Q: What does r²SCAN+rVV10 give for an m-HfO₂ (1̄11) slab in vacuum (P21/c, 5 cation layers) (adsorbate density 1 NH₃/44 Å² on each face) (remark: not checked against measurements; sensitive to the arrangement of H)?
A: The magnitude of the vacuum-level step across the film is 0.00 eV and the ΔIP vs. bare film (bulk VBM reference, mean of both surfaces) is -1.59 eV.